Formula, Symmetry, Method, E_form [eV atom⁻¹]
Pb4CdSeS2Te2, C2/m, r2SCAN, -0.58